Relaxed structures from a DFT study of these cases:
- the reaction Zr(tfac)* + F* + Htfac(g) → Zr(tfac)2* + HF(g) (tfac = trifluoroacetylacetonate) at a top Zr atom (originally bonded to 6 F; already out on the surface, 6.4 Å from its lattice site) on fluorinated monoclinic ZrO2(-111), with 18.0 F per nm²
- the reaction Zr(tfac)2* + 2 F* → Zr vacancy + ZrF2(tfac)2(g) (tfac = trifluoroacetylacetonate) at a top Zr atom (originally bonded to 6 F; already out on the surface, 6.4 Å from its lattice site) on fluorinated monoclinic ZrO2(-111), with 18.0 F per nm²
- the reaction Zr* + 4 F* → Zr vacancy + ZrF4(g) at a top Zr atom (originally bonded to 6 F; already out on the surface, 6.4 Å from its lattice site) on fluorinated monoclinic ZrO2(-111), with 18.0 F per nm²
- the reaction Zr* + 4 F* + 2 Htfac(g) → Zr vacancy + ZrF2(tfac)2(g) + 2 HF(g) (tfac = trifluoroacetylacetonate) at a top Zr atom (originally bonded to 6 F; already out on the surface, 6.4 Å from its lattice site) on fluorinated monoclinic ZrO2(-111), with 18.0 F per nm²
- a top Zr atom (originally bonded to 6 F; already out on the surface, 6.4 Å from its lattice site) carrying 1 tfac (the surface has 1 F fewer; tfac = trifluoroacetylacetonate) on fluorinated monoclinic ZrO2(-111), with 18.0 F per nm²
- a top Zr atom (originally bonded to 6 F; already out on the surface, 6.4 Å from its lattice site) carrying 2 tfac (the surface has 2 F fewer; tfac = trifluoroacetylacetonate) on fluorinated monoclinic ZrO2(-111), with 18.0 F per nm²

They can include metastable forms and reference structures, such as a clean host or a free molecule. Learned potentials proposed many of the starting structures, and made any amorphous part.

A slab (C10F52H8O52Zr36), relaxed in r2SCAN+rVV10 with the first 48 atoms held:
158
Lattice="11.9703 0 0 -4.9808 11.1149 0 0 0 30" pbc="T T F"
F 9.416 1.998 6.005
F 3.769 5.708 6.004
F -1.879 9.416 6
F 6.556 1.361 6.582
F 0.907 5.067 6.582
F 7.224 8.771 6.582
F 2.499 2.951 6.812
F 8.819 6.657 6.812
F 3.168 10.36 6.813
F -0.054 2.424 6.918
F 6.268 6.127 6.92
F 0.618 9.832 6.919
F 1.662 0.015 7.116
F 7.983 3.722 7.116
F 2.332 7.427 7.116
F 10.669 0.321 7.457
F 5.018 4.027 7.457
F -0.633 7.733 7.457
Zr 9.733 2.516 7.792
Zr 4.082 6.221 7.793
Zr -1.568 9.925 7.79
O 4.276 0.652 7.855
O -1.375 4.358 7.854
O 4.945 8.062 7.856
Zr 6.382 0.217 8.083
Zr 0.73 3.923 8.081
Zr 7.05 7.628 8.082
Zr 3.832 2.529 8.253
Zr -1.818 6.235 8.253
Zr 4.502 9.94 8.254
F 8.421 0.907 8.529
F 2.77 4.612 8.528
F -2.88 8.319 8.529
Zr 0.496 0.382 8.725
Zr 6.815 4.087 8.724
Zr 1.165 7.793 8.724
F 1.828 2.098 8.913
F 8.149 5.802 8.914
F 2.499 9.507 8.915
O 5.924 2.207 8.965
O 0.273 5.912 8.964
O 6.593 9.617 8.966
O -0.662 2.122 9.224
O 5.658 5.827 9.225
O 0.008 9.533 9.225
O 8.57 3.279 9.473
O 2.92 6.984 9.473
O -2.73 10.69 9.473
O 3.855 2.985 10.177
O -1.819 6.66 10.217
O 4.533 10.38 10.207
O 6.677 0.231 10.533
O 0.993 3.954 10.508
O 7.352 7.629 10.618
O 0.225 0.293 10.831
O 6.552 4.008 10.827
O 0.906 7.72 10.832
Zr 5.557 2.011 11.121
O 4.24 0.459 11.227
Zr -0.138 5.757 11.151
Zr 6.242 9.434 11.179
Zr -0.273 2.361 11.282
O -1.398 4.149 11.321
O 4.926 7.862 11.29
Zr 0.381 9.779 11.329
Zr 6.066 6.058 11.429
Zr 8.606 3.565 11.487
Zr 2.991 7.268 11.494
O 9.758 1.745 11.616
O -1.573 9.155 11.598
Zr -2.691 10.981 11.552
Zr 2.768 3.84 11.732
O 4.084 5.442 11.653
Zr 8.478 0.157 11.777
Zr -2.847 7.561 11.868
O 1.71 1.935 12.071
O 2.479 9.309 12.06
O 8.121 5.555 12.155
O 7.361 1.979 12.318
O 1.67 5.705 12.339
O -3.959 9.418 12.416
O 4.405 2.844 12.607
O -1.136 6.581 12.73
O 5.176 10.299 12.718
F -0.246 2.695 13.4
O 0.492 10.203 13.367
O 6.111 6.503 13.47
O 2.712 0.149 13.649
F 8.955 3.658 13.616
O 3.29 7.436 13.683
O 2.445 3.769 13.898
O 8.11 0.054 13.955
O 6.434 3.899 13.972
O -3.233 7.42 13.977
F 0.8 7.636 14.085
Zr 2.174 9.29 14.135
Zr 1.437 1.792 14.307
Zr 7.767 5.432 14.326
O 0.203 0.169 14.427
Zr 2.127 5.783 14.437
O 5.632 1.479 14.547
Zr 7.538 2.125 14.552
Zr 4.575 3.375 14.554
F 6.274 8.873 14.69
Zr -3.515 9.5 14.684
Zr -1.204 7.063 14.807
O -1.463 9.06 14.8
Zr 5.237 10.886 14.76
F 0.208 5.334 14.877
F 9.651 1.697 15.03
Zr -0.644 10.98 15.023
O 4.08 5.318 15.087
Zr 4.944 7.168 15.139
F 3.298 1.914 15.399
F -2.428 5.547 15.446
F 3.932 9.207 15.352
F 7.93 3.698 15.84
F 1.092 9.832 15.78
F 6.702 6.179 15.884
F 0.84 2.579 15.955
F 2.362 7.024 15.999
F -2.619 10.898 16.038
F -3.79 8.595 16.349
F 7.351 1.248 16.471
F 5.313 3.15 16.581
F -0.49 7.227 16.586
F 5.58 10.694 16.637
F 4.789 0.537 16.922
F 4.876 7.461 17.025
Zr 6.071 1.819 18.071
F 10.679 2.127 18.074
H 1.312 8.536 18.111
H 1.61 2.46 18.248
O 8.015 1.872 18.896
F 6.758 6.347 18.876
H 2.845 8.164 18.939
H 4.41 9.968 18.912
C 2.271 10.228 18.928
C 3.601 10.682 18.907
O 1.278 11.042 18.938
C 8.861 0.918 18.961
O 4.2 1.989 19.006
O 6.198 3.693 19.03
C 1.95 8.779 18.967
C 10.3 1.415 19.138
C 3.424 2.994 19.165
F 11.171 0.419 19.317
C 1.97 2.706 19.255
C 3.922 4.307 19.268
C 5.283 4.543 19.28
H 3.241 5.121 19.461
H 1.397 3.551 19.629
C 5.839 5.901 19.722
F 4.876 6.826 19.847
H 1.804 1.82 19.869
H 1.36 8.564 19.862
F 10.369 2.218 20.215
F 6.417 5.751 20.929

A slab (C10F52H8O52Zr36), relaxed in r2SCAN+rVV10 with the first 48 atoms held:
158
Lattice="11.9703 0 0 -4.9808 11.1149 0 0 0 30" pbc="T T F"
F 9.416 1.998 6.005
F 3.769 5.708 6.004
F -1.879 9.416 6
F 6.556 1.361 6.582
F 0.907 5.067 6.582
F 7.224 8.771 6.582
F 2.499 2.951 6.812
F 8.819 6.657 6.812
F 3.168 10.36 6.813
F -0.054 2.424 6.918
F 6.268 6.127 6.92
F 0.618 9.832 6.919
F 1.662 0.015 7.116
F 7.983 3.722 7.116
F 2.332 7.427 7.116
F 10.669 0.321 7.457
F 5.018 4.027 7.457
F -0.633 7.733 7.457
Zr 9.733 2.516 7.792
Zr 4.082 6.221 7.793
Zr -1.568 9.925 7.79
O 4.276 0.652 7.855
O -1.375 4.358 7.854
O 4.945 8.062 7.856
Zr 6.382 0.217 8.083
Zr 0.73 3.923 8.081
Zr 7.05 7.628 8.082
Zr 3.832 2.529 8.253
Zr -1.818 6.235 8.253
Zr 4.502 9.94 8.254
F 8.421 0.907 8.529
F 2.77 4.612 8.528
F -2.88 8.319 8.529
Zr 0.496 0.382 8.725
Zr 6.815 4.087 8.724
Zr 1.165 7.793 8.724
F 1.828 2.098 8.913
F 8.149 5.802 8.914
F 2.499 9.507 8.915
O 5.924 2.207 8.965
O 0.273 5.912 8.964
O 6.593 9.617 8.966
O -0.662 2.122 9.224
O 5.658 5.827 9.225
O 0.008 9.533 9.225
O 8.57 3.279 9.473
O 2.92 6.984 9.473
O -2.73 10.69 9.473
O 3.854 2.985 10.175
O -1.819 6.661 10.217
O 4.534 10.379 10.207
O 6.676 0.23 10.531
O 0.992 3.952 10.508
O 7.353 7.63 10.619
O 0.225 0.293 10.832
O 6.552 4.008 10.827
O 0.906 7.721 10.833
Zr 5.557 2.01 11.117
O 4.24 0.458 11.229
Zr -0.139 5.758 11.15
Zr 6.244 9.434 11.178
Zr -0.273 2.359 11.283
O -1.398 4.148 11.321
O 4.926 7.863 11.287
Zr 0.381 9.78 11.334
Zr 6.065 6.059 11.428
Zr 8.606 3.564 11.486
Zr 2.99 7.271 11.495
O 9.757 1.744 11.614
O -1.572 9.155 11.601
Zr -2.689 10.982 11.556
Zr 2.766 3.841 11.728
O 4.083 5.442 11.653
Zr 8.477 0.154 11.775
Zr -2.847 7.561 11.869
O 1.71 1.933 12.073
O 2.476 9.312 12.063
O 8.122 5.556 12.154
O 7.36 1.975 12.314
O 1.669 5.706 12.337
O -3.957 9.421 12.418
O 4.403 2.843 12.599
O -1.137 6.58 12.727
O 5.18 10.301 12.717
F -0.247 2.684 13.402
O 0.489 10.203 13.376
O 6.11 6.508 13.467
F 8.956 3.651 13.613
O 2.716 0.15 13.663
O 3.287 7.44 13.676
O 2.441 3.766 13.896
O 8.112 0.053 13.954
O 6.437 3.898 13.957
O -3.231 7.425 13.982
F 0.796 7.635 14.093
Zr 2.167 9.291 14.142
Zr 1.444 1.792 14.309
Zr 7.765 5.43 14.319
O 0.208 0.166 14.445
Zr 2.127 5.786 14.433
O 5.627 1.48 14.545
Zr 7.537 2.12 14.541
Zr 4.574 3.379 14.539
F 6.275 8.875 14.694
Zr -3.504 9.503 14.688
Zr -1.206 7.062 14.809
O -1.456 9.062 14.817
Zr 5.238 10.879 14.758
F 0.211 5.328 14.871
F 9.655 1.694 15.032
O 4.078 5.319 15.074
Zr 4.941 7.169 15.138
Zr -0.635 10.986 15.06
F 3.934 9.206 15.35
F 3.3 1.928 15.414
F -2.429 5.531 15.428
F 7.929 3.686 15.838
F 1.092 9.846 15.789
F 6.701 6.169 15.876
F 0.82 2.556 15.964
F 2.382 7.034 15.987
F -2.595 10.9 16.058
F -3.799 8.614 16.357
F 7.355 1.24 16.456
F 5.341 3.202 16.542
F -0.527 7.175 16.594
F 5.55 10.711 16.649
F 4.829 0.583 16.959
F 4.899 7.451 17.023
Zr 6.124 1.921 18.053
H 10.634 1.895 18.073
H 1.744 2.858 18.16
F 0.94 8.566 18.595
F 7.115 6.466 18.687
O 8.102 1.928 18.801
C 8.942 0.98 18.932
O 6.392 3.82 18.922
C 10.375 1.372 18.997
O 4.262 2.284 18.953
O 6.215 0.14 19.138
H 11.031 0.516 19.121
C 2.101 3.201 19.138
C 3.578 3.361 19.064
C 4.179 4.63 19.139
H 4.297 9.968 19.12
C 3.554 10.748 19.056
C 5.554 4.75 19.158
C 2.223 10.438 19.207
H 3.568 5.507 19.297
H 1.596 4.128 19.397
C 1.784 9.007 19.526
C 6.229 6.059 19.588
F 2.82 8.16 19.59
H 10.503 2.086 19.814
F 5.347 7.038 19.807
H 1.857 2.413 19.852
F 6.884 5.832 20.744
F 1.154 8.98 20.712

A slab (C10F52H8O52Zr36), relaxed in r2SCAN+rVV10 with the first 48 atoms held:
158
Lattice="11.9703 0 0 -4.9808 11.1149 0 0 0 30" pbc="T T F"
F 9.416 1.998 6.005
F 3.769 5.708 6.004
F -1.879 9.416 6
F 6.556 1.361 6.582
F 0.907 5.067 6.582
F 7.224 8.771 6.582
F 2.499 2.951 6.812
F 8.819 6.657 6.812
F 3.168 10.36 6.813
F -0.054 2.424 6.918
F 6.268 6.127 6.92
F 0.618 9.832 6.919
F 1.662 0.015 7.116
F 7.983 3.722 7.116
F 2.332 7.427 7.116
F 10.669 0.321 7.457
F 5.018 4.027 7.457
F -0.633 7.733 7.457
Zr 9.733 2.516 7.792
Zr 4.082 6.221 7.793
Zr -1.568 9.925 7.79
O 4.276 0.652 7.855
O -1.375 4.358 7.854
O 4.945 8.062 7.856
Zr 6.382 0.217 8.083
Zr 0.73 3.923 8.081
Zr 7.05 7.628 8.082
Zr 3.832 2.529 8.253
Zr -1.818 6.235 8.253
Zr 4.502 9.94 8.254
F 8.421 0.907 8.529
F 2.77 4.612 8.528
F -2.88 8.319 8.529
Zr 0.496 0.382 8.725
Zr 6.815 4.087 8.724
Zr 1.165 7.793 8.724
F 1.828 2.098 8.913
F 8.149 5.802 8.914
F 2.499 9.507 8.915
O 5.924 2.207 8.965
O 0.273 5.912 8.964
O 6.593 9.617 8.966
O -0.662 2.122 9.224
O 5.658 5.827 9.225
O 0.008 9.533 9.225
O 8.57 3.279 9.473
O 2.92 6.984 9.473
O -2.73 10.69 9.473
O 3.824 2.966 10.22
O -1.802 6.642 10.206
O 4.532 10.404 10.187
O 6.638 0.248 10.509
O 1.008 3.913 10.544
O 7.345 7.647 10.511
O 0.227 0.297 10.831
O 6.552 4.014 10.835
O 0.891 7.707 10.837
Zr -0.061 5.716 11.146
Zr 6.22 9.415 11.113
Zr 5.508 2.055 11.151
O 4.923 7.867 11.229
O 4.238 0.46 11.322
Zr -0.26 2.353 11.297
Zr 6.032 6.066 11.317
Zr 0.378 9.78 11.333
O -1.378 4.151 11.369
Zr 2.953 7.226 11.529
Zr -2.693 10.969 11.535
O 9.739 1.742 11.62
Zr 8.622 3.57 11.55
O 4.085 5.436 11.574
O -1.583 9.142 11.565
Zr 8.417 0.176 11.715
Zr -2.862 7.561 11.756
Zr 2.797 3.863 11.883
O 2.434 9.349 12.013
O 1.77 1.885 12.125
O 8.086 5.625 12.073
O 7.299 1.978 12.316
O 1.698 5.671 12.311
O -3.988 9.367 12.357
O 4.512 2.932 12.748
O -1.157 6.64 12.689
O 5.144 10.299 12.66
F -0.246 2.556 13.394
O 6.014 6.37 13.4
O 0.449 10.08 13.431
O 3.464 7.635 13.565
O 8.777 3.726 13.681
O -2.298 10.993 13.66
O 8.118 0.074 13.909
O -3.236 7.429 13.927
O 2.367 3.702 14.056
F 0.901 7.513 14.092
Zr 2.219 9.24 14.115
Zr 7.741 5.458 14.183
O 0.202 0.061 14.267
Zr 1.468 1.687 14.31
F -0.02 5.056 14.364
Zr 7.744 2.151 14.505
F 6.272 8.8 14.496
Zr -3.541 9.446 14.547
O 6.497 3.835 14.621
Zr 5.252 10.837 14.584
F 5.703 1.34 14.655
Zr -1.18 6.906 14.664
Zr 4.53 3.412 14.843
F 9.822 1.653 14.957
Zr 4.866 7.141 14.973
O 4.007 5.351 15.055
Zr 1.847 5.553 15.089
O -1.498 8.863 15.106
Zr -0.669 10.749 15.135
F 3.376 1.671 15.244
F 3.973 9.342 15.377
F 9.433 5.615 15.526
F 6.696 6.261 15.795
F 1.187 9.746 15.801
F 2.738 7.278 15.92
F 0.696 2.273 15.952
F -2.817 10.839 15.991
F 0.168 6.588 16.198
F 7.684 1.856 16.4
F 7.821 8.749 16.464
F 5.908 10.5 16.534
F 4.766 3.167 16.731
F 1.905 4.604 16.708
F 5.254 7.908 16.893
F 4.589 0.103 16.981
Zr 6.474 9.14 18.092
H 1.876 10.478 18.081
H 3.052 1.628 18.22
H 1.33 2.114 18.325
F -1.688 6.86 18.326
O -4.494 10.9 18.652
C 1.721 0.076 18.791
C 2.114 1.505 18.766
O 4.737 10.134 18.797
F 4.503 5.228 18.865
H 7.778 0.561 18.996
O 8.155 8.375 19.046
C -2.282 10.186 18.987
H -1.244 10.474 19.028
C 2.439 10.649 19.007
C -2.628 8.866 19.092
C 3.571 9.69 19.055
F -0.313 8.296 19.195
C -1.557 7.794 19.276
O 5.644 7.737 19.408
C 3.345 8.329 19.363
C 4.397 7.464 19.539
H 2.335 7.981 19.52
H 2.299 1.84 19.793
H 1.743 10.478 19.83
C 4.141 6 19.897
F 2.851 5.758 20.165
F -1.681 7.194 20.466
F 4.862 5.638 20.965

A slab (C10F52H8O52Zr36), relaxed in r2SCAN+rVV10 with the first 48 atoms held:
158
Lattice="11.9703 0 0 -4.9808 11.1149 0 0 0 30" pbc="T T F"
F 9.416 1.998 6.005
F 3.769 5.708 6.004
F -1.879 9.416 6
F 6.556 1.361 6.582
F 0.907 5.067 6.582
F 7.224 8.771 6.582
F 2.499 2.951 6.812
F 8.819 6.657 6.812
F 3.168 10.36 6.813
F -0.054 2.424 6.918
F 6.268 6.127 6.92
F 0.618 9.832 6.919
F 1.662 0.015 7.116
F 7.983 3.722 7.116
F 2.332 7.427 7.116
F 10.669 0.321 7.457
F 5.018 4.027 7.457
F -0.633 7.733 7.457
Zr 9.733 2.516 7.792
Zr 4.082 6.221 7.793
Zr -1.568 9.925 7.79
O 4.276 0.652 7.855
O -1.375 4.358 7.854
O 4.945 8.062 7.856
Zr 6.382 0.217 8.083
Zr 0.73 3.923 8.081
Zr 7.05 7.628 8.082
Zr 3.832 2.529 8.253
Zr -1.818 6.235 8.253
Zr 4.502 9.94 8.254
F 8.421 0.907 8.529
F 2.77 4.612 8.528
F -2.88 8.319 8.529
Zr 0.496 0.382 8.725
Zr 6.815 4.087 8.724
Zr 1.165 7.793 8.724
F 1.828 2.098 8.913
F 8.149 5.802 8.914
F 2.499 9.507 8.915
O 5.924 2.207 8.965
O 0.273 5.912 8.964
O 6.593 9.617 8.966
O -0.662 2.122 9.224
O 5.658 5.827 9.225
O 0.008 9.533 9.225
O 8.57 3.279 9.473
O 2.92 6.984 9.473
O -2.73 10.69 9.473
O 3.825 2.967 10.22
O -1.801 6.642 10.205
O 4.532 10.405 10.187
O 6.638 0.248 10.509
O 1.008 3.913 10.544
O 7.344 7.647 10.51
O 0.227 0.297 10.83
O 6.552 4.014 10.835
O 0.891 7.707 10.837
Zr -0.061 5.716 11.145
Zr 6.22 9.416 11.112
Zr 5.508 2.055 11.151
O 4.923 7.867 11.228
O 4.238 0.46 11.321
Zr -0.259 2.353 11.297
Zr 6.032 6.066 11.317
Zr 0.379 9.78 11.334
O -1.378 4.151 11.368
Zr 2.953 7.227 11.529
Zr -2.693 10.97 11.535
O 9.739 1.742 11.622
Zr 8.622 3.571 11.55
O 4.086 5.436 11.575
O -1.582 9.142 11.566
Zr 8.417 0.176 11.715
Zr -2.862 7.562 11.755
Zr 2.797 3.863 11.882
O 2.434 9.349 12.014
O 1.771 1.885 12.125
O 8.086 5.625 12.072
O 7.3 1.978 12.317
O 1.699 5.671 12.31
O -3.988 9.367 12.355
O 4.511 2.93 12.749
O -1.157 6.64 12.688
O 5.142 10.297 12.658
F -0.244 2.56 13.394
O 6.015 6.373 13.4
O 0.451 10.082 13.431
O 3.464 7.636 13.565
O 8.777 3.728 13.681
O -2.297 10.994 13.66
O 8.119 0.075 13.91
O -3.236 7.429 13.926
O 2.369 3.703 14.056
F 0.9 7.515 14.089
Zr 2.22 9.241 14.117
Zr 7.741 5.459 14.183
O 0.202 0.064 14.257
Zr 1.469 1.688 14.31
F -0.019 5.057 14.361
Zr 7.745 2.153 14.505
F 6.273 8.801 14.495
Zr -3.54 9.447 14.545
O 6.496 3.836 14.618
Zr 5.254 10.839 14.582
F 5.705 1.342 14.663
Zr -1.18 6.907 14.663
Zr 4.529 3.414 14.844
F 9.823 1.654 14.957
Zr 4.867 7.143 14.974
O 4.007 5.354 15.056
Zr 1.847 5.555 15.087
O -1.499 8.865 15.104
Zr -0.669 10.749 15.136
F 3.377 1.671 15.247
F 3.977 9.342 15.377
F 9.433 5.618 15.527
F 6.697 6.261 15.795
F 1.185 9.746 15.801
F 2.736 7.283 15.919
F 0.694 2.273 15.952
F -2.826 10.84 15.99
F 0.168 6.589 16.196
F 7.689 1.873 16.403
F 7.826 8.741 16.462
F 5.92 10.501 16.524
F 4.764 3.173 16.733
F 1.903 4.606 16.705
F 5.255 7.905 16.897
F 4.575 0.089 16.987
Zr 6.483 9.142 18.086
H 3.032 1.637 18.195
H 1.726 10.278 18.198
H 1.312 2.122 18.335
F -1.601 6.918 18.374
O -4.493 10.903 18.645
H 7.737 0.506 18.733
C 1.719 0.086 18.801
C 2.106 1.516 18.763
O 4.73 10.125 18.773
F 4.539 5.205 18.997
C 3.57 9.672 19.037
C -2.284 10.204 19.029
C 2.423 10.615 18.973
O 8.162 8.384 19.051
C -2.626 8.883 19.135
H -1.25 10.497 19.101
C -1.561 7.815 19.368
O 5.665 7.75 19.42
F -0.321 8.33 19.411
C 3.361 8.317 19.384
C 4.423 7.47 19.579
H 2.355 7.965 19.56
H 2.318 1.857 19.783
H 1.868 10.603 19.914
C 4.192 6.019 20.001
F 2.912 5.777 20.311
F -1.78 7.17 20.519
F 4.943 5.713 21.066

A slab (C10F52H8O52Zr36), relaxed in r2SCAN+rVV10 with the first 48 atoms held:
158
Lattice="11.9703 0 0 -4.9808 11.1149 0 0 0 30" pbc="T T F"
F 9.416 1.998 6.005
F 3.769 5.708 6.004
F -1.879 9.416 6
F 6.556 1.361 6.582
F 0.907 5.067 6.582
F 7.224 8.771 6.582
F 2.499 2.951 6.812
F 8.819 6.657 6.812
F 3.168 10.36 6.813
F -0.054 2.424 6.918
F 6.268 6.127 6.92
F 0.618 9.832 6.919
F 1.662 0.015 7.116
F 7.983 3.722 7.116
F 2.332 7.427 7.116
F 10.669 0.321 7.457
F 5.018 4.027 7.457
F -0.633 7.733 7.457
Zr 9.733 2.516 7.792
Zr 4.082 6.221 7.793
Zr -1.568 9.925 7.79
O 4.276 0.652 7.855
O -1.375 4.358 7.854
O 4.945 8.062 7.856
Zr 6.382 0.217 8.083
Zr 0.73 3.923 8.081
Zr 7.05 7.628 8.082
Zr 3.832 2.529 8.253
Zr -1.818 6.235 8.253
Zr 4.502 9.94 8.254
F 8.421 0.907 8.529
F 2.77 4.612 8.528
F -2.88 8.319 8.529
Zr 0.496 0.382 8.725
Zr 6.815 4.087 8.724
Zr 1.165 7.793 8.724
F 1.828 2.098 8.913
F 8.149 5.802 8.914
F 2.499 9.507 8.915
O 5.924 2.207 8.965
O 0.273 5.912 8.964
O 6.593 9.617 8.966
O -0.662 2.122 9.224
O 5.658 5.827 9.225
O 0.008 9.533 9.225
O 8.57 3.279 9.473
O 2.92 6.984 9.473
O -2.73 10.69 9.473
O 3.826 2.969 10.217
O -1.8 6.642 10.204
O 4.531 10.405 10.192
O 6.641 0.247 10.51
O 1.01 3.914 10.543
O 7.344 7.651 10.513
O 0.227 0.296 10.83
O 6.55 4.013 10.834
O 0.892 7.707 10.838
Zr 5.513 2.052 11.15
Zr -0.06 5.715 11.145
Zr 6.215 9.42 11.12
O 4.92 7.87 11.226
O 4.237 0.459 11.311
Zr -0.26 2.353 11.297
Zr 6.034 6.067 11.312
Zr 0.381 9.783 11.335
O -1.375 4.15 11.371
Zr 8.622 3.567 11.548
Zr 2.952 7.228 11.527
Zr -2.691 10.971 11.533
O 9.74 1.742 11.617
O 4.087 5.437 11.578
O -1.581 9.143 11.571
Zr 8.42 0.178 11.728
Zr -2.862 7.562 11.752
Zr 2.799 3.859 11.876
O 2.434 9.355 12.017
O 1.765 1.885 12.121
O 8.089 5.619 12.066
O 7.302 1.977 12.312
O 1.699 5.669 12.319
O -3.987 9.373 12.359
O 4.5 2.911 12.744
O -1.156 6.637 12.682
O 5.15 10.307 12.681
F -0.257 2.529 13.402
O 6.028 6.396 13.385
O 0.455 10.104 13.43
O 3.455 7.641 13.556
O 8.792 3.722 13.683
O -2.298 11.007 13.664
O 8.123 0.083 13.933
O -3.234 7.426 13.916
O 2.365 3.691 14.048
F 0.897 7.519 14.077
Zr 2.214 9.25 14.12
Zr 7.744 5.456 14.176
O 0.207 0.055 14.308
Zr 1.474 1.688 14.309
F -0.026 5.048 14.353
Zr 7.757 2.166 14.516
O 6.479 3.847 14.544
F 6.281 8.796 14.504
Zr -3.528 9.443 14.538
Zr 5.263 10.823 14.622
F 5.719 1.351 14.703
Zr -1.18 6.902 14.656
Zr 4.529 3.41 14.833
Zr 4.865 7.14 14.942
F 9.82 1.63 15.024
O 4.004 5.352 15.004
Zr 1.847 5.558 15.052
O -1.489 8.859 15.087
Zr -0.665 10.749 15.152
F 3.379 1.674 15.268
F 3.973 9.327 15.375
F 9.429 5.617 15.521
F 6.687 6.235 15.788
F 1.171 9.727 15.801
F 2.736 7.266 15.908
F 0.727 2.271 15.966
F -2.797 10.807 16.004
F 0.171 6.585 16.183
F 7.686 2.136 16.419
F 7.861 8.679 16.44
F 5.913 10.424 16.583
F 4.758 3.264 16.74
F 1.93 4.623 16.684
F 5.235 7.871 16.87
F 4.59 0.103 16.992
H 1.764 1.765 18.028
Zr 6.541 8.992 18.085
F 2.541 11.099 18.141
F -1.734 6.509 18.295
H 3.369 1.342 18.698
H 4.331 5.173 18.716
O -4.349 10.679 18.68
C 2.295 1.228 18.817
C -3.1 10.92 18.8
C -2.157 9.876 18.949
O 8.203 8.133 18.994
C -2.561 8.57 19.044
O 4.896 9.933 18.99
H -1.107 10.119 18.996
C -1.551 7.441 19.238
F -0.285 7.867 19.165
C 3.751 9.421 19.238
O 5.735 7.451 19.293
C 2.642 10.473 19.313
C 3.472 8.084 19.418
C 4.51 7.13 19.457
H 2.453 7.771 19.584
F 1.45 9.936 19.61
C 4.221 5.69 19.678
H 1.975 1.666 19.768
H 3.212 5.521 20.046
F 7.913 0.266 20.255
H 4.963 5.259 20.35
F -1.724 6.858 20.434
